Sr2Ni4Si3Ge (Amm2) by r2SCAN+rVV10 => formation energy -0.57 eV per atom
Na3CuAgAuC6 (Cm) by DFT-PBEsol => formation energy 0.40 eV per atom
orthorhombic AuIr2Zn3 (No. 65) by DFT-PBEsol => formation energy -0.19 eV per atom
tetragonal AlNiRh2 (No. 123) by AM05 (remark: doubtful: it includes the strain energy of another functional's geometry) => formation energy -0.51 eV per atom
PbCd2Se3 (P3m1) by DFT-r2SCAN => formation energy -0.64 eV per atom
orthorhombic Hg3Se2Te3Zn2 (No. 44) by DFT-PBEsol => formation energy -0.29 eV per atom
monoclinic AsMg2Sb3Sr4 (No. 8) by DFT-r2SCAN => formation energy -1.16 eV per atom
trigonal Cr4Nb2W3 (No. 164) by AM05 (remark: doubtful: it includes the strain energy of another functional's geometry) => formation energy 0.05 eV per atom
trigonal PtS4Se2Zr2 (No. 156) by SCAN (remark: doubtful: it includes the strain energy of another functional's geometry) => formation energy -1.36 eV per atom
tetragonal Al4BaRhSi2 (No. 123) by DFT-PBEsol => formation energy -0.56 eV per atom
trigonal CNbZr (No. 156) by MS2 (remark: doubtful: it includes the strain energy of another functional's geometry) => formation energy -0.55 eV per atom
trigonal As2BGa2Sb (No. 156) by DFT-r2SCAN => formation energy -0.16 eV per atom
hexagonal CuHfP (No. 187) by DFT-r2SCAN => formation energy -0.81 eV per atom
trigonal Al2Cd2Se3Te2 (No. 164) by vdW-DF3-opt2 => formation energy -0.54 eV per atom
orthorhombic AsBa4Br2Cl3 (No. 44) by PET-OMat-S (machine-learned potential) => formation energy -2.22 eV per atom
monoclinic BiNa2SeTe3Y (No. 6) by DFT (LDA) (remark: doubtful: it includes the strain energy of another functional's geometry) => formation energy -0.98 eV per atom